DFT results

With DFT-r2SCAN, we obtain for WAl<sub>6</sub>Sr<sub>4</sub>O<sub>16</sub> in I-4 an electronic permittivity of 2.62, a lowest optical vibration at Γ of 56 cm⁻¹ and a highest vibration at Γ, with the longitudinal shift of 982 cm⁻¹.

Calculations on UNa<sub>2</sub>O<sub>4</sub> in Cmmm with DFT-r2SCAN yield an electronic permittivity of 3.08, a lowest optical vibration of 73 cm⁻¹, a highest vibration at Γ, with the longitudinal shift of 782 cm⁻¹ and a frequency of Na in step with its own copies of 189 cm⁻¹.

With DFT-r2SCAN, we obtain for Al<sub>2</sub>ZnSiP<sub>4</sub> in P-42m an electronic permittivity of 8.26.

With DFT-r2SCAN, we obtain for ScLi<sub>4</sub>TeBr<sub>5</sub> in C2/m an electronic permittivity of 4.18, a lowest optical vibration of -70 cm⁻¹, a highest vibration at Γ, with the longitudinal shift of 346 cm⁻¹, a largest principal refractive index of 2.26 and a largest principal Born charge of Sc of 6.22 e.

With DFT-r2SCAN, we obtain for CaBaSi in Pnma an electronic permittivity of 14.15, a lowest optical vibration at Γ of 51 cm⁻¹ and a highest vibration at Γ, with the longitudinal shift of 253 cm⁻¹.

With DFT-r2SCAN, we obtain for Hf<sub>2</sub>BaGeS<sub>6</sub> in Pmc2<sub>1</sub> an electronic permittivity of 6.53, a lowest optical vibration at Γ of 31 cm⁻¹, a highest vibration at Γ, with the longitudinal shift of 352 cm⁻¹ and a mean frequency of the polar vibrations of 116 cm⁻¹.

With DFT-r2SCAN, we obtain for Sn<sub>8</sub>Ba<sub>13</sub>Si<sub>6</sub>As<sub>22</sub> in I-42m an electronic permittivity of 10.86.

Calculations on Cs2NaAlP2 in Ibam with DFT-r2SCAN yield an electronic permittivity of 5.65, a lowest optical vibration of 52 cm⁻¹, a highest vibration at Γ, with the longitudinal shift of 387 cm⁻¹ and a frequency of Na in step with its own copies of 180 cm⁻¹.

Calculations on BeRbAs in C2/m with DFT-HSE06 yield an electronic permittivity of 5.22, a lowest optical vibration at Γ of 43 cm⁻¹ and a highest vibration at Γ, with the longitudinal shift of 643 cm⁻¹.

With DFT-r2SCAN, we obtain for TaTiScO<sub>6</sub> in P2<sub>1</sub>/c an electronic permittivity of 5.15, a lowest optical vibration at Γ of 73 cm⁻¹, a highest vibration at Γ, with the longitudinal shift of 855 cm⁻¹ and a mean frequency of the polar vibrations of 244 cm⁻¹.

With DFT-r2SCAN, we obtain for Sc<sub>2</sub>C<sub>3</sub>N<sub>6</sub> in R32 an electronic permittivity of 4.36, a lowest optical vibration at Γ of 64 cm⁻¹ and a highest vibration at Γ, with the longitudinal shift of 2265 cm⁻¹.

Calculations on FeBaNaH<sub>7</sub> in C222<sub>1</sub> with DFT-r2SCAN yield an electronic permittivity of 3.46, a lowest optical vibration at Γ of 52 cm⁻¹, a highest vibration at Γ, with the longitudinal shift of 1991 cm⁻¹ and a mean frequency of the polar vibrations of 118 cm⁻¹.

Calculations on CaSrICl<sub>3</sub> in P2<sub>1</sub> with DFT-r2SCAN yield an electronic permittivity of 3.25.

Calculations on Li<sub>2</sub>KPS<sub>4</sub> in I-42m with DFT-r2SCAN yield an electronic permittivity of 3.84, a lowest optical vibration at Γ of 88 cm⁻¹ and a highest vibration at Γ, with the longitudinal shift of 576 cm⁻¹.

With DFT-r2SCAN, we obtain for B<sub>2</sub>O<sub>3</sub>-II an electronic permittivity of 2.89, a lowest optical vibration at Γ of 289 cm⁻¹, a highest vibration at Γ, with the longitudinal shift of 1537 cm⁻¹ and a mean frequency of the polar vibrations of 785 cm⁻¹.

Calculations on NiLuAs in F-43m with DFT-r2SCAN yield an electronic permittivity of 16.41.

Calculations on Sb<sub>2</sub>S<sub>3</sub> in Pnma with DFT-r2SCAN yield an electronic permittivity of 11.08. In experiments on Sb2S3 (phase not stated), the electronic permittivity is 9.5 (single crystal, along c, 90 K, far-infrared reflectivity).

With DFT-HSE06, we obtain for K2AuAs in Cmcm an electronic permittivity of 6.09, a lowest optical vibration at Γ of 44 cm⁻¹ and a highest vibration at Γ, with the longitudinal shift of 226 cm⁻¹.

With DFT-r2SCAN, we obtain for InSiTe<sub>3</sub> in P-31m an electronic permittivity of 11.02.

Calculations on NaLaS2 in R-3m with DFT-r2SCAN yield an electronic permittivity of 4.75, a lowest optical vibration of 110 cm⁻¹, a highest vibration at Γ, with the longitudinal shift of 303 cm⁻¹ and a frequency of Na in step with its own copies of 139 cm⁻¹.

With DFT-r2SCAN, we obtain for TlAl₂AsSe₆ in No. 1 an electronic permittivity of 7.22.

Calculations on Li<sub>2</sub>SeI<sub>6</sub> in C2/m with DFT-r2SCAN yield an electronic permittivity of 7.30.

Calculations on HgGeTe5 in I-4 with DFT-r2SCAN yield an electronic permittivity of 16.80.

With DFT-PBEsol, we obtain for ScCdRbTe<sub>3</sub> in Cmcm an electronic permittivity of 8.48, a lowest optical vibration at Γ of 34 cm⁻¹, a highest vibration at Γ, with the longitudinal shift of 227 cm⁻¹, a largest principal Born charge of Sc of 5.29 e and a largest principal refractive index of 3.15.